First-principles data

PdTiS2 (space group P-6m2) by PET-OMat-S (machine-learned potential) (remark: without LO-TO splitting) => top zone-centre optical mode 454 cm⁻¹
Mo4ZrTa (space group F-43m) by PBEsol (remark: without LO-TO splitting) => top zone-centre optical mode 355 cm⁻¹
GaInCu2S4 (space group I-4) by r2SCAN (remark: without LO-TO splitting) => top zone-centre optical mode 341 cm⁻¹
Mg2STe (space group P3m1), +2.25% biaxial strain in the (0001) plane, other dimensions held by PET-OMAD-S (machine-learned potential) (remark: without LO-TO splitting) => top zone-centre optical mode 320 cm⁻¹
IrNiMg2 (space group Fm-3m) by PBEsol (remark: without LO-TO splitting) => top zone-centre optical mode 339 cm⁻¹
Zr2TiNi (space group P4/mmm) by r2SCAN (remark: without LO-TO splitting) => top zone-centre optical mode 243 cm⁻¹
Al5Cu (space group Pmmm) by optPBE-vdW (remark: without LO-TO splitting) => top zone-centre optical mode 308 cm⁻¹
GeS2 (germanium disulfide) (space group I-42d), under uniaxial strain of -2.4% in the [110] direction by MACE-MPA-0 (machine-learned potential) (remark: without LO-TO splitting) => top zone-centre optical mode 351 cm⁻¹
Ba2Rh2Zn (space group R-3m), -1.6% biaxial strain in the (0001) plane by PBEsol (remark: doubtful: the cells may differ in a second way, such as a distortion that only some of them made, so their differences needn't come from the stated change; without LO-TO splitting) => top zone-centre optical mode 222 cm⁻¹
Al3B2As5 (space group R3m), +1.2% biaxial strain in the (10-10) plane by r2SCAN (remark: without LO-TO splitting) => top zone-centre optical mode 649 cm⁻¹
TiHfSi (space group P4/nmm), under uniaxial strain of +0.8% in the [110] direction by PBEsol (remark: without LO-TO splitting) => top zone-centre optical mode 366 cm⁻¹
ZrAuAl (space group F-43m) by PBEsol (remark: without LO-TO splitting) => top zone-centre optical mode 258 cm⁻¹